Task: estimate the r2SCAN+rVV10 result for the reaction [C2H3O2]* + HfCp(OMe)3 → OMe* + [C2H3O2]Hf(C5H5)(OMe)2* (HfCp(OMe)3 = (cyclopentadienyl)trimethoxohafnium) at a full inhibitor layer of acetic acid (bound by AcOH → C2H3O2* + ½ H2; 7.4 per nm²), less one molecule per cell, on W (110), bare (A = 1.48 nm² per cell) (remark: not checked against measurements; from a constrained structure, not a true saddle).
Answer: transition-state energy relative to the separated reactants 4.23 eV and reaction barrier from the adsorbed state 4.67 eV